Calculated properties

compound, space group, system, functional, remark, result
amorphous-phase Ga2O3, -, "O atom (bonded to 3 Ga; 2.88 Å from the defect) at an O vacancy holding one H (charge +1; as H on metal; the missing O was bonded to 3 Ga; nearest metals Ga at 1.8 Å, Ga at 1.8 Å, Ga at 2.6 Å, Ga at 3.1 Å and Ga at 3.4 Å)", r²SCAN, such values missed their lab check; a learned potential made the glass, ¹⁷O NMR quadrupolar coupling parameter C_Q 6.59 MHz; EFG asymmetry parameter η 0.28
H2PO4⁻-assisted hydrolysis of the Si–N bond in Si(NHSiH3)2F-NHSiH3 (a silicon nitride cluster model) in aqueous solution, -, "3 additional explicit water molecules, 1 M etchant, associative mechanism", ωB97M-V/SMD//B3LYP-D4, this method missed its lab check; ωB97M-V's Si-N barriers are far below those from measured etch rates, contribution of the gas-phase electronic energy to Δ‡G at T = 25 °C -95.3 kJ mol⁻¹; continuum solvation contribution to ΔG‡ at 25 °C 76.1 kJ mol⁻¹; ΔZPE‡ at 25 °C 3.5 kJ mol⁻¹; thermal enthalpy term ΔH‡_therm of the Gibbs energy of activation at 25 °C -4.7 kJ mol⁻¹; entropic contribution (−TΔS‡) to the Gibbs free energy of activation at 25 °C 67.5 kJ mol⁻¹
"SiOₓ (amorphous, x = 1.75, cell formula Si40O70)", -, "reaction Si-O + HF → Si-F + H-O of one molecule with one Si-O bond, one bond picked for low TS energy, r = 1.65 Å, attacked Si coordination: 3 O + 1 Si, leaving O coordination: 2 Si, angle at leaving atom: 135°", r²SCAN+rVV10, the glass is a bond-switching model, ZPE correction to the energy of the reactant complex (relative to the isolated molecule and pristine glass) 0.07 eV; ZPE of the transition state minus that of the free gas and the empty glass -0.01 eV; zero-point energy correction to the reaction energy (relative to the free gas and the empty glass) 0.10 eV
"Al_Sc substitutional defect at the coincidence-site interface of Al3Sc(111) and TiN(111), the latter Ti-terminated", -, "antisite areal density 1/0.87 nm⁻², 1:4 coincidence-site supercell, twisted by 0°, with -3.4% and -3.4% strain on TiN", RPBE, "the same calculation in r2SCAN missed its lab check; an idealized interface, with no sites tried inside the TiN; the conductor would break within itself first", negative of the Rice–Wang embrittling potency for an antisite atom on the TiN fracture surface 1.43 eV
the gas-phase dissociative electron attachment e⁻ + CH2(SiMe3)2 → (CH3)3SiCHSi(CH3)3 + H⁻, -, parent molecule: bis(trimethylsilyl)methane, B2GP-PLYP-D3(BJ)//ωB97X-D3(BJ), not checked against measurements, "E_th (thermochemical, 0 K) 3.59 eV"
MoSi2, I4/mmm, "(001) cleavage, C11b structure, cleaved between layers 1.33 Å apart, both surfaces Si-terminated", r²SCAN, -, rigid decohesion energy at an opening of 0.15 Å 0.161 J/m2; rigid decohesion energy at an opening of 0.3 Å 0.542 J/m2; rigid decohesion energy at an opening of 0.45 Å 1.031 J/m2; rigid decohesion energy at an opening of 0.6 Å 1.560 J/m2; rigid decohesion energy at an opening of 0.8 Å 2.255 J/m2; rigid decohesion energy at an opening of 1.05 Å 3.039 J/m2
tungsten interstitial in amorphous Ir45Ta55, -, "relaxation started from the biggest holes in the network, averaged over sites", r²SCAN, not checked against measurements; a learned potential made the glass, E_sol (ref. bulk W) 0.84 eV; solution energy at the transition state of the lowest-barrier hop (bulk W reference) 2.46 eV
amorphous-phase InGaZnO4, -, "Zn atom (bonded to 4 O; 2.61 Å from the defect) at interstitial H (charge -1; as a hydroxyl; nearest metals Zn at 2.4 Å, Zn at 2.5 Å, Zn at 2.6 Å, In at 2.6 Å and Ga at 2.8 Å)", r²SCAN, "not checked against measurements; a learned potential made the glass; it may ionize in a larger cell; metals trap two of the electrons, and in HSE06 such forms are almost never as stable as charge +1; without the cell's charged background, about 0.2 eV higher per unit of positive charge; with the core hole its sign may differ", initial-state Zn 1s core-level shift (CLS) from the mean Zn binding energy in the defect-free film -0.10 eV; initial-state zinc 1s core-electron binding energy minus that of the same atom without the defect 0.15 eV
SiPh(OMe)3 adsorbed on amorphous Si3N4 with 4.3 NH2 and 4.3 NH per nm², -, "undissociated, 0.43 molecules/nm²", HSE06-D3//r²SCAN+rVV10, "not checked against measurements; one small patch, and a learned potential made the glass; the surface is metastable, as it has a lower form", adsorption energy (negative if bound) -1.18 eV
La7Ni16, I-42m, r2SCAN structure, r²SCAN with spin–orbit coupling + Boltzmann transport with a constant mean free path, the same calculation in r2SCAN missed its lab check, low-field Hall coefficient R_0 for H ∥ a at T = 295 K 4.28 ×10⁻¹⁰ m³/C; ordinary weak-field Hall coefficient at 295 K with the field along the c axis (negative for electron-like carriers) 3.46 ×10⁻¹⁰ m³/C; orientationally averaged weak-field ordinary Hall coefficient at 295 K 4.00 ×10⁻¹⁰ m³/C
"amorphous multicomponent oxide with In, Ga and Zn cations in a mole ratio of 3:1:2", -, "O atom (neighbours Zn at 1.97 Å (which has 3 O), Zn at 2.00 Å (4 O), Zn at 2.09 Å (4 O), In at 2.10 Å (5 O); 2.43 Å from the defect) at an O vacancy (charge 0; the missing O was bonded to 2 In and 2 Zn; nearest metals Zn at 1.7 Å, In at 2.0 Å, Zn at 2.3 Å, In at 2.5 Å and In at 3.2 Å), broadening = 1 eV, energy calibrated to expt. ZnO peak", r²SCAN with a full core hole, not checked against measurements; a learned potential made the glass; it may ionize in a larger cell, "absolute height of the 1st of 3 peaks in the oxygen K-edge absorption spectrum 0.94 Mb; oxygen K-edge photoabsorption cross section at peak 2 of 3 0.56 Mb; σ_peak (O K-edge XAS, peak 3 of 3) 0.48 Mb"
the gas-phase dissociative electron attachment e⁻ + Ru(allyl)(CO)3 → Ru(CO)3 + allyl⁻, -, -, r²SCAN-D4//ωB97X-D3(BJ), not checked against measurements, "E_th (thermochemical, 0 K) 2.19 eV"
Si substituting for Al at the coincidence interface of NiAl(110) with two sheets of graphene, -, "one solute atom per 1.04 nm², matched at 9:20 surface cells, rotated by 30°, graphene strained by 0.8% and -1.2%", RPBE+D4, "not checked against measurements; an idealized interface, with no sites tried inside the graphene", "E_seg at the most stable segregation site, relative to a substitutional site in bulk NiAl (negative if bound) -0.19 eV"
Al filling a single Ni vacancy 4.4 Å beneath the δ-Ni2Si(100) surface with Ni termination, -, c > a > b cell setting, BEEF-vdW on rescaled rev-vdW-DF2 geometries, the same calculation in rev-vdW-DF2 missed its lab check on pure metals; the clean slab may be magnetic, E_f(Al_Ni) vs. solid Al and FM bulk Ni 0.62 eV
"amorphous multicomponent oxide with In, Ga and Zn cations in a mole ratio of 5:1:6", -, "O atom (bonded to 4 In; to 3 In without the defect; 3.47 Å from the defect) at an O vacancy holding one H (charge -1; as H on metal; the missing O was bonded to 2 In and 2 Zn; nearest metals Zn at 1.8 Å, In at 2.0 Å, Zn at 2.3 Å, In at 2.7 Å and In at 3.7 Å)", r²SCAN, "such values missed their lab check; a learned potential made the glass; it may ionize in a larger cell; metals trap two of the electrons, and in HSE06 such forms are almost never as stable as charge +1", ¹⁷O NMR quadrupolar coupling parameter C_Q 2.72 MHz; EFG asymmetry parameter η 0.79
gaseous TiCp(NMe2)⁺, -, "doublet, rearranged, cation of: (cyclopentadienyl)(dimethylamido)titanium", ωB97X-D3(BJ), -, Hirshfeld charge on Ti 0.64 e; unpaired spin population on titanium from Hirshfeld analysis 0.96
bcc-Mo(110)/hcp-Ru(0001)/bcc-Mo(110) trilayer with 2 atomic layers of Ru, -, "bottom-to-top order, 14:15:14 commensurate interface supercell (surface cells per layer), max. strain 1.8%, layer-to-layer twist of close-packed rows 11°, then 11°", LAK + Landauer transport, the same calculation in r2SCAN missed its lab check on sharp joins of pure metals; an idealized interface; a layer is distorted or partly rebuilt, ASR (area-specific resistance) 1.19 fΩ m²; mean electron reflectance 57.3 %; ballistic Landauer conductance per unit area 0.4827 ×10¹⁵ S/m²
"S–Ta pair (neutral atoms, isolated)", -, "lowest-energy state found, zero impact parameter, as a function of c.m. collision energy", scalar-relativistic ωB97M-V, not checked against measurements, closest-approach distance at 1000 eV 0.577 angstrom; closest-approach distance at 3000 eV 0.4083 angstrom
gas-phase release of a singly charged hydrogen cation from GeHBr2⁺ to form GeBr2, -, -, ωB97M-V//ωB97X-D3(BJ), not checked against measurements, dissociation energy at 0 K 6.83 eV
gas-phase dissociative ionization e⁻ + MoCp2F2 → MoCp2F⁺ + F + 2 e⁻, -, -, B2GP-PLYP-D3(BJ)//ωB97X-D3(BJ), not checked against measurements, "E_th (thermochemical, 0 K) 9.96 eV"
Ru, P6_3/mmc, Pb_Ru at the unstable stacking fault along the 1/3[1-100] slip path on (0001), RPBE on r²SCAN geometries, not checked against measurements; the reference site may not be converged, segregation energy at the site closest to the fault plane (negative = bound) -0.957 eV
W monomer at a step with a close-packed edge row on W(110), -, -, GGA-PBEsol, the same calculation in r2SCAN+rVV10 missed its lab check on metal adatoms, "adatom adsorption energy at the lower step edge, referenced to the isolated atom (negative if bound) -8.361 eV"
"Lu-doped layered hexagonal AlN (33.3% of cation sites, layers held flat)", -, "epitaxial constraint: wurtzite-phase (0001), biaxial strain +3%, single quasirandom configuration, Al32Lu16N48", r²SCAN, not checked against measurements, unit-cell edge length a 3.415 angstrom; c-axis lattice constant 4.551 angstrom
elementary step Al(CH3)2Br* + * → Al(CH3)2* + Br* on Mo(111), -, -, harmonic transition-state theory on RPBE//rev-vdW-DF2, -, "log₁₀ of the forward rate constant k_f (s⁻¹) at 200 °C 10.8; log₁₀ of the forward rate constant k_f (s⁻¹) at 300 °C 11.1; log₁₀ of the forward rate constant k_f (s⁻¹) at 400 °C 11.2; log₁₀(k_−1/s⁻¹), reverse step, per site with θ = 1 for each reacting adsorbate, T = 300 °C 8.7; common logarithm of the reaction probability per molecule striking the surface from the gas at 300 °C 0.0"
reaction Rh(acac)(CO)2(g) → Rh(s) + CH2CO(g) + C2H2(g) + 3 CO(g) + 3/2 H2(g), -, acac: acetylacetonate, CCSD(T) with measured sublimation enthalpies, -, reaction enthalpy ΔH at T = 298 K 5.09 eV
"amorphous multicomponent oxide with In, Ga and Zn cations in a mole ratio of 1:1:4", -, "O atom (neighbours Zn at 2.00 Å (which has 4 O), Zn at 2.07 Å (4 O), In at 2.09 Å (5 O), In at 2.19 Å (6 O); 3.06 Å from the defect) at an O vacancy (charge +1; the missing O was bonded to 1 In, 1 Ga and 1 Zn; nearest metals In at 1.9 Å, Zn at 2.2 Å, Ga at 2.8 Å, Zn at 3.1 Å and Zn at 3.3 Å)", HSE06 on r²SCAN geometries, a learned potential made the glass; it may ionize in a larger cell; this form is never the stable one in HSE06, integrated s spin density within the atom's PAW sphere 0.008 electrons; p-orbital spin population in the atom's PAW sphere 0.047 electrons
BHOC(CH3)(CHC(CH3)(O))* → acac* + BH* on Ir(211), -, acac: acetylacetonate, rev-vdW-DF2, not checked against measurements, "energy change of the surface reaction, each species adsorbed on its own -0.40 eV"
"Mg–Tc pair (neutral atoms, isolated)", -, "lab energies for Mg on stationary Tc, classical scattering off the repulsive wall of the lowest electronic state found", scalar-relativistic r²SCAN, not checked against measurements, nuclear contribution to the stopping cross section at 125 eV 144 eV Å²; nuclear contribution to the stopping cross section at 374 eV 249 eV Å²; nuclear contribution to the stopping cross section at 1248 eV 403 eV Å²; nuclear contribution to the stopping cross section at 3745 eV 573 eV Å²
"orthorhombic Pbcn (non-polar) HfO2 doped with V at a 12.5% cation-site fraction, charge balanced by cation vacancies at a 3.12% cation-site fraction", -, "zero pressure, one Hf27V4O64 SQS", GGA-PBEsol, not checked against measurements, energy relative to the polar o-phase (Pca2_1) 14.9 meV per formula unit
Ge, -, "substitutional Ti dopant (Ti_{Ge}), spin magnetic moments of 0 and 1 μB in charge states 0 and -1, respectively", HSE, such values missed their lab check, "Franck–Condon relaxation energy in charge state 0 after a vertical transition from charge state -1 0.03 eV; Huang–Rhys factor on the q = 0 potential energy surface, starting from the q = -1 structure 2.2; effective vibrational energy ħΩ of the charge 0 state along the 0/-1 configuration coordinate 15 meV; Franck–Condon relaxation energy in charge state -1 after a vertical transition from charge state 0 0.03 eV; Huang–Rhys factor on the q = -1 potential energy surface, starting from the q = 0 structure 2.1; effective vibrational energy ħΩ of the charge -1 state along the 0/-1 configuration coordinate 15 meV"
C, Fd-3m, "Si–C defect pair (Si_{C}–C_{i}), charge -2, Cs symmetry, local vibrational mode: the highest of 2, mainly a stretch of C-C", r²SCAN, -, ¹²C→¹³C isotope shift of the harmonic frequency for the defect's C atom -41.5 1/cm; harmonic isotope shift ν(¹³C) − ν(¹²C) for one C neighbor 1.32 Å from the defect's C -26.2 1/cm
reaction Al(EtCp)(CH3)* → Al(EtCp)* + CH3* on Al/Ir-terminated IrAl(110), -, -, rev-vdW-DF2, this method puts whole depositions too far uphill, "energy change of the surface reaction, each species adsorbed on its own 0.39 eV"